Computed values

| Compound | Case | Method | Lowest unoccupied energy level of the product slab with respect to vacuum, without any gaseous by-product [eV] |
|---|---|---|---|
| hydroxylated α-cristobalite SiO2(101) (single silanols, 4.9 OH/nm²) | reaction O-H* + SiH2Me2 → O-SiHMe2* + H2 (first ligand exchange), 1.63 nm² cell | HSE06-D3(BJ)//r2SCAN+rVV10 | -1.24 |